Computed values

[r2SCAN] regular In-O bond near the a-Al₂O₃/a-InGaZn₄O₇ interface, 2.0 Å into the amorphous InGaZn4O7 from interface 2, total charge 0, reaction: among the atoms of In-O + HF, a step that breaks In-O, Zn-F, Zn-O, Zn-O, O-H and Al-O and forms In-F, Zn-O, Zn-O, Zn-F, O-Al, Al-O and O-H (remark: one path at one site in one model; not checked against measurements): IS energy referenced to the separated reactants, neutral site and gas-phase HF = -0.15 eV, ΔE_FS vs. neutral site + HF(g) = -0.67 eV
[RPBE] regular Si-N bond near the interface of nitrided SiO2 on Si(001), 1.5 Å into the amorphous SiO2 from interface 1, total charge 0, reaction: Si-N + HF → Si-F + H-N (remark: one path at one site in one model; may include a change elsewhere in the stack; not checked against measurements): IS energy referenced to the separated reactants, neutral site and gas-phase HF = 0.81 eV, energy at the top of the minimum-energy path relative to the unreacted neutral site and isolated HF = 1.38 eV, ΔE_FS vs. neutral site + HF(g) = 0.26 eV
[r2SCAN+rVV10] O vacancy near the interface of SiO₂ on a Si₀.₇₅Ge₀.₂₅(001) layer strained to the Si lattice, 0.9 Å into the Si0.75Ge0.25 from interface 1, total charge 0, reaction: Si-Si + HF → Si-F + H-Si (remark: one path at one site in one model; the reactants have a lower arrangement; not checked against measurements): IS energy referenced to the separated reactants, neutral site and gas-phase HF = -0.18 eV
[RPBE] a regular In-O bond near the interface of amorphous HfO2 on amorphous InGaZn4O7, 0.7 Å into the amorphous InGaZn4O7 from interface 2, total charge 0, reaction: among the atoms of In-O + HF, a step that breaks Ga-F, Zn-O, Zn-O, Zn-O, O-Hf, Hf-O, Hf-O and O-H and forms Zn-F, Zn-O, Zn-O, O-Hf, O-Hf, Hf-O, Hf-O and O-H (remark: one path at one site in one model; an end point may not be fully relaxed; may include a change elsewhere in the stack; not checked against measurements): IS energy referenced to the separated reactants, neutral site and gas-phase HF = -0.25 eV, ΔE_FS vs. neutral site + HF(g) = 0.07 eV